Simulation summary

PdNi2 (space group P-3m1), (11-20) surface, 4.0 Å film
functional: GGA-PBE
WF: 4.60 eV

W3MoSi8(0 1 0) slab (space group Immm), 7.8 Å film
functional: PET-MAD-S 1.6 (machine-learned potential)
surface energy σ: 2.14 J m⁻²

ZnInAlO4(11-20) slab (space group R3m), 6.6 Å film
functional: PET-MAD-S 1.6 (machine-learned potential)
surface energy σ: 1.28 J m⁻²

GeCN2O (space group Cc)
functional: r²SCAN
calculated energy gap: 4.53 eV